Computed values

crystal & case & theory & remark & transition level above valence band of amorphous HfO2 (+3/+2) [eV] \\
\hline
O-deficient site (V_O) with added H close to the a-HfO2/a-SiO2 interface & a-HfO2 side of interface 1, d = 1.2 Å & HSE06 & one site in one model; a metastable level; the glass itself may hold the carrier; the passivant doesn't stay bonded at the defect; includes a wider rearrangement of the stack; this method missed its lab check & 4.56 \\